Computed values

| Compound | System | Functional | Remark | Quadrupole coupling C_Q of ¹⁷O [MHz] |
|---|---|---|---|---|
| amorphous form of InGaZnO4 | O atom (bonded to 2 In and 1 Ga; 3.84 Å from the defect) at interstitial H (charge +1; as a hydroxyl; nearest metals Ga at 2.6 Å, In at 2.7 Å, In at 2.7 Å, Ga at 3.0 Å and Zn at 3.4 Å) | HSE06 on r²SCAN geometries | such values missed their lab check; a learned potential made the glass; includes a lasting rearrangement of the glass | 5.44 |